Within r²SCAN+rVV10, the reaction [C2H5S2]* + Ru(tmm)(CO)3 → [C2H5S2]Ru(tmm)(CO)2* + CO (Ru(tmm)(CO)3 = tricarbonyl(trimethylenemethane)ruthenium) at a full inhibitor layer of 1,2-ethanedithiol (bound by ethanedithiol → C2H5S2* + ½ H2; 3.2 per nm²) on bare Ru(0001) (1.57 nm² cell) is found to have a reacting Ru-S distance at the transition state of 2.48 Å and a reacting Ru-C distance at the transition state of 2.68 Å.
The reaction [C4H9S]* + Ru(tmm)(CO)3 → [C4H9S]Ru(tmm)(CO)2* + CO (Ru(tmm)(CO)3 = tricarbonyl(trimethylenemethane)ruthenium) at a full inhibitor layer of butanethiol (bound by BuSH + NH2* → C4H9S* + NH3; 3.4 per nm²), less one molecule per cell, on silicon (100)-(2×1) surface in which every dimer carries one NH2 group and one hydrogen atom (NH2 always on the same side of the row) (surface cell area 1.18 nm²) was studied in r²SCAN+rVV10 (remark: an unconfirmed saddle), where its reacting Ru-S distance at the transition state equals 3.09 Å and its reacting Ru-C distance at the transition state equals 2.62 Å.